Simulation summary

| Compound | Space group | Functional | net magnetic moment μ [Bohr magnetons per atom] | lab value |
|---|---|---|---|---|
| lithium beryllium germanide LiBeGe | #216 | GGA-PBEsol | 0.00 | - |
| PbBiAs | P3m1 | r2SCAN+rVV10 | 0.00 | - |
| Li2SiN2 | #137 | r2SCAN+rVV10 | 0.00 | - |
| intermetallic NaLi2PdPt2 | #123 | r²SCAN | 0.00 | - |
| CaMgPt | I4/mmm | GGA-PBEsol | 0.00 | - |
| intermetallic AuSnBi | #216 | r²SCAN | 0.00 | - |
| cubic antiperovskite Ca3SbN | - | r2SCAN+rVV10 | 0.00 | - |
| zinc oxide ZnO | - | HSE | 0.00 | ZnO (P63mc): saturation moment per atom 0.0045 μB (298 K, defect-induced, 480 nm sputtered oxygen-tuned film; thicker films diamagnetic, SQUID magnetometry) |
| TlMnIO6 | #149 | r2SCAN+U | 0.00 | - |
| BaPoO3 | R-3c | HSE | 0.00 | - |
| intermetallic LiIn2 | #216 | r²SCAN | 0.00 | - |
| ordered Cs0.5Rb0.25K0.25I | #123 | r2SCAN+rVV10 | 0.00 | - |
| intermetallic Ca3Zn6Ga5 | #71 | r²SCAN | 0.00 | - |
| ruthenium hydride RuH3 | #221 | r²SCAN | 0.00 | - |
| Ta3VRu2 | Cmmm | GGA-PBE | 0.00 | - |
| francium bismuth fluoride FrBiF6 | #148 | GGA-PBEsol | 0.00 | - |